Calculated properties

trigonal CdZn2S2Te (P3m1)
functional: SG4
remark: doubtful: it includes the strain energy of another functional's geometry
formation energy: -0.49 eV per atom

YHfIr2 (Immm)
functional: r²SCAN
density of states within about 0.4 eV of the Fermi level: 0.600 states/eV per atom

cubic Hf6In2N (Fm-3m)
functional: GGA-PBEsol
Poisson's ratio (Hill average): 0.346
longitudinal speed of sound in a polycrystal: 3.968 km/s
transverse speed of sound in a polycrystal: 1.923 km/s
elastic Debye temperature: 241.3 K

(0001) rhombohedral Sc4IrCo2 surface (R-3m), thickness t = 14.2 Å
functional: HSE
work function: 2.89 eV

(110) tetragonal Sc4TiIr5 surface (P4/mmm), thickness t = 8.7 Å
functional: HSE
calculated band gap: 0.00 eV

rhombohedral Zr4Co7Ge3Si3 (R3m), V_Co[0] (6-fold site), 34-site supercell
functional: HSE
remark: doubtful: the average over energy may be far from the value at the Fermi level itself, and can even change the other way
density of states within about 0.4 eV of the Fermi level: 0.235 states/eV per atom

(11-20) trigonal CsRbPtC2 surface (P3m1), thickness t = 11.0 Å
functional: HSE
ionization energy: 2.33 eV

cubic In2Ge (Fm-3m)
functional: GGA-PBEsol
remark: doubtful
density of states within about 0.2 eV of the Fermi level: 0.235 states/eV per atom

tetragonal zinc tin antimonide (I-42d), Ag_Sn, substituted fraction x = 1/8
functional: rev-vdW-DF2
remark: doubtful: it includes the strain energy of another functional's geometry
substitution energy: 1.18 eV

orthorhombic Cs4Ag2PBi (Amm2), V_Ag[0], 32-site supercell
functional: r²SCAN
largest shift of a host atom: 0.193 Å

triclinic TlHgInBr5Cl (P1)
functional: SevenNet-l3i5 (machine-learned potential)
elastic Debye temperature: 91.31 K

tetragonal HfV2WO10 (P4), v_V[0], 28-site supercell
functional: mBJ
net spin moment of the cell: 1 μB
largest spin moment on one atom: 0.253 μB

Zr5Ag (P4/mmm), neutral Zr vacancy (site 1 of 3), 24-atom cell
functional: r²SCAN
mean outward shift of the defect site's first shell of neighbours: -0.022 Å
largest shift of a host atom: 0.056 Å

infinite-layer barium cuprate, Se_O, substituted fraction x = 1/16
functional: GGA-PBEsol
density of states within about 0.4 eV of the Fermi level: 0.295 states/eV per atom

tetragonal Y2Pd2Ga (P4/mbm), Pd_Ga[0], 30-site supercell
functional: r²SCAN+D3(BJ)-ATM
density of states within about 0.4 eV of the Fermi level: 0.528 states/eV per atom

UB2C (Pmma), (001) surface, 8.1 Å film
functional: rVV10+SOC
remark: doubtful: it includes the strain energy of another functional's geometry
surface energy: 3.20 J/m²

rhombohedral Pt6Al8Si (R-3)
functional: r²SCAN
density: 9.901 g/cm³
mean distance to the nearest neighbour: 2.511 Å
lattice constant a: 7.252 Å
lattice constant c: 15.63 Å
mean distance from Al to its 11 nearest neighbours: 2.792 Å

(101) tetragonal FeRh3Al2 surface (P4/mmm), thickness t = 11.2 Å
functional: MACE-MPA-0 (machine-learned potential)
surface energy: 2.38 J/m²

orthorhombic Ca5Ag2Al (Fmmm), Ge_Al, substituted fraction x = 1/4
functional: PET-OMat-S (machine-learned potential)
substitution energy: -0.93 eV

monoclinic Ni4Au3In2 (C2/m)
functional: GGA-PBEsol
volume: 14.6 Å³ per atom

(100) tetragonal Np2Ni2In surface (P4/mbm), thickness t = 3.5 Å
functional: GGA-PBEsol
remark: not the ground state
mean distance to the nearest neighbour: 2.485 Å
distance between the film's outermost nuclei: 2.596 Å
shortest distance between two atoms: 2.361 Å

(100) monoclinic Sr2ZnPAs surface (P2_1/m), thickness t = 14.1 Å
functional: HISS
calculated band gap: 1.35 eV

tetragonal NiCo2Te4 (I4_1/amd), Ni_i[0], 28-site supercell
functional: optB86b-vdW
density of states within about 0.4 eV of the Fermi level: 0.448 states/eV per atom

tetragonal RuAsO4 (I4_1md), H_O (next to 2 As and 1 Ru), substituted fraction x = 1/16
functional: AM05
density of states within about 0.4 eV of the Fermi level: 0.405 states/eV per atom

SnSb4Se7 (P21/m), In substituting for Sn, 1 in 4
functional: DFT-LDA
substitution energy: 0.25 eV

monoclinic ZnIn6P5As2 (C2), middle dopant–dopant configuration
functional: r²SCAN
calculated widest gap near the Fermi level: 0.844 eV
calculated gap between filled and empty levels: 0.000 eV

Rb3Lu2ScPo6 (C2/m)
functional: GGA-PBEsol
remark: doubtful: it relaxed to a cell whose proportions differ from the given one's by over 8%
formation energy: -1.01 eV per atom

(10-10) rhombohedral CaC6 surface, thickness t = 6.2 Å
functional: GGA-PBEsol
work function: 3.29 eV

tetragonal MgRu2B2 (P4/mbm), Pt_Ru, substituted fraction x = 1/12
functional: OFR2
density of states within about 0.4 eV of the Fermi level: 0.358 states/eV per atom

(010) orthorhombic Ag2GeTe3 surface (Cmc2_1), thickness t = 7.6 Å
functional: r²SCAN+D3(BJ)-ATM
ionization energy: 5.27 eV

tetragonal Sr4YTe5 (I4/m), Y_Te[0] (next to 4 Sr and 2 Y), 30-site supercell
functional: WC
density of states within about 0.4 eV of the Fermi level: 0.622 states/eV per atom

NbGa (I41/amd), (001) surface, 19.7 Å film
functional: TM
remark: doubtful: it includes the strain energy of another functional's geometry
surface energy: 2.67 J/m²